First-principles data

At the an optimally tuned hybrid (PBE-based, with a spin-orbit correction) level, 2H-PbI2 in P-3m1 shows a computed excess of the least direct gap over the band gap, by the optimally tuned hybrid of 0.00 eV.

According to an optimally tuned hybrid (PBE-based, with a spin-orbit correction), lutetium niobate in P2/c has a computed excess of the least direct gap over the band gap, by the optimally tuned hybrid of 0.25 eV.

According to an optimally tuned hybrid (PBE-based, with a spin-orbit correction), LuOI in P4/nmm has a computed excess of the least direct gap over the band gap, by the optimally tuned hybrid of 0.27 eV.

At the an optimally tuned hybrid (PBE-based) level, BeP₂O₄F₄ in Cc shows a computed excess of the least direct gap over the band gap, by the optimally tuned hybrid of 0.05 eV, a tuned share of exact exchange at short range of 40.8 % and a spread of the Wannier function that it's tuned on of 1.92 Å².

According to an optimally tuned hybrid (PBE-based, with a spin-orbit correction), Cs₂AgTaS₄ in C2 has a computed excess of the least direct gap over the band gap, by the optimally tuned hybrid of 0.09 eV.

According to an optimally tuned hybrid (PBE-based, with a spin-orbit correction), Na₂HgO₂ in I4/mmm has a computed excess of the least direct gap over the band gap, by the optimally tuned hybrid of 0.13 eV.

According to an optimally tuned hybrid (PBE-based, with a spin-orbit correction), potassium auride in Fm-3m has a computed excess of the least direct gap over the band gap, by the optimally tuned hybrid of 0.14 eV.

At the an optimally tuned hybrid (PBE-based) level, beryllium carbonate in P3₁21 shows a computed excess of the least direct gap over the band gap, by the optimally tuned hybrid of 0.15 eV, a tuned share of exact exchange at short range of 37.5 % and a spread of the Wannier function that it's tuned on of 2.00 Å².

At the an optimally tuned hybrid (PBE-based, with a spin-orbit correction) level, CsCuBr₂ in C2/c shows a computed excess of the least direct gap over the band gap, by the optimally tuned hybrid of 0.00 eV.

According to an optimally tuned hybrid (PBE-based), NaClO4·H2O in Pna21 has a computed excess of the least direct gap over the band gap, by the optimally tuned hybrid of 0.03 eV, a tuned share of exact exchange at short range of 47.1 % and a spread of the Wannier function that it's tuned on of 2.58 Å².

According to an optimally tuned hybrid (PBE-based, with a spin-orbit correction), KZnBe₃F₉ in P-6c2 has a computed excess of the least direct gap over the band gap, by the optimally tuned hybrid of 0.03 eV.

At the an optimally tuned hybrid (PBE-based, with a spin-orbit correction) level, spinel magnesium orthogermanate shows a computed excess of the least direct gap over the band gap, by the optimally tuned hybrid of 0.00 eV.

At the an optimally tuned hybrid (PBE-based, with a spin-orbit correction) level, distorted antiperovskite Ca₃AsN shows a computed excess of the least direct gap over the band gap, by the optimally tuned hybrid of 0.00 eV.

At the an optimally tuned hybrid (PBE-based, with a spin-orbit correction) level, rubidium oxide in P-62m shows a computed excess of the least direct gap over the band gap, by the optimally tuned hybrid of 0.00 eV.

At the an optimally tuned hybrid (PBE-based, with a spin-orbit correction) level, Pb2ZnWO6 in Cm shows a computed excess of the least direct gap over the band gap, by the optimally tuned hybrid of 0.03 eV.

At the an optimally tuned hybrid (PBE-based) level, ideal beta-cristobalite beryllium fluoride shows a computed excess of the least direct gap over the band gap, by the optimally tuned hybrid of 0.00 eV, a tuned share of exact exchange at short range of 50.7 % and a spread of the Wannier function that it's tuned on of 0.98 Å².